Simulation summary

Formula	Method	Remark	Log10 of the desorption rate constant in s⁻¹ (200 °C)	Log10 of the desorption rate constant in s⁻¹ (300 °C)	Log10 of the desorption rate constant in s⁻¹ (400 °C)
Ru(10$\bar{1}$5) slab with adsorbed cyclo[C(CH(CH$_3$)$_2$)CH$_2$CH$_2$C(CH$_3$)CHCH]	detailed balance with unit sticking on optB88-vdW//rev-vdW-DF2	the same calculation in rev-vdW-DF2 missed its lab check on binding energies	-14.9	-8.9	-4.8